Computed values

Sc$_{2}$RbF$_{7}$ (space group #65) | DFT-PBEsol | average ε$_{∞}$ 2.488 | long-wavelength index of refraction (isotropic average) 1.577
V$_{2}$AgNaO$_{4}$F$_{4}$ (space group #13), Pb-on-Ag substitution, sublattice concentration 1/4 | DFT-r2SCAN | computed largest gap near E$_{F}$ 1.550 eV | computed highest occupied to lowest unoccupied eigenvalue gap 0.000 eV